Computed values

We ran rev-vdW-DF2 on NiCp(NO) adsorbed on Ni/Si-terminated NiSi(111) precovered with 4.3 I per nm² (supercell area of 1.16 nm²) (remark: the layer rearranges into a higher form than its reference, and a lower one may exist) and found that its shortest Ni-Si distance (adsorbate Ni, surface Si) is 2.32 Å, its minimum Ni-Ni bond length between adsorbate and surface is 2.67 Å, its shortest N-Si distance (adsorbate N, surface Si) is 1.81 Å, its shortest O-Si distance (adsorbate O, surface Si) is 1.80 Å, its shortest O-Ni distance (adsorbate O, surface Ni) is 2.16 Å and its maximum Ni-C bond length within the adsorbate is 2.15 Å.